Calculated properties

rev-vdW-DF2 predicts that Sn3Ti2SSe9 in P3m1 (with the lattice vectors of Sn3Zr2SSe9) (remark: doubtful: the gap is so narrow that the bands may be crossed or inverted) has a calculated minimum direct energy gap of 0.279 eV.